- cubic diamond (carbon), interstitial Ru (Ru_i), in the most stable geometry along its diffusion pathway: HSE06 (remark: a rival form or path lies close; the same calculation in r2SCAN missed its lab check) Ω_rel at q = 0 21.7 Å^3